Calculated properties

* Ni3GaAs3 [#6]: r²SCAN+rVV10 formation energy -0.31 eV/atom
* CuCoGeO4 [#74]: r²SCAN+U+rVV10 formation energy -1.41 eV/atom
* rutile vanadium dioxide [#136]: r²SCAN+U formation energy -2.46 eV/atom; vs experiment: formation enthalpy = -713 kJ/mol (tetragonal)
* TiTa3C [Pm]: DFT-r2SCAN formation energy -0.40 eV/atom
* ZrNiAg2 [Pmma]: DFT-r2SCAN formation energy -0.18 eV/atom
* RhAu3Sb2 [#14]: r²SCAN+rVV10 formation energy -0.20 eV/atom
* NaSrNbVO6 [#4]: DFT-r2SCAN formation energy -2.87 eV/atom
* Zn2AlAsO6 [#162]: r²SCAN+rVV10 formation energy -1.82 eV/atom
* AgCuPtS2 [#36]: r²SCAN+rVV10 formation energy -0.20 eV/atom
* AgGaSiO5 [#1]: DFT-r2SCAN formation energy -1.79 eV/atom
* zirconia (ZrO2) [#11]: r²SCAN+rVV10 formation energy -3.78 eV/atom; vs experiment: ZrO2 (phase not stated): formation enthalpy = -1100.6 kJ/mol, or -3.8023 eV/atom (298 K)
* AuGe [P63/mmc], no spin: DFT-r2SCAN formation energy 0.12 eV/atom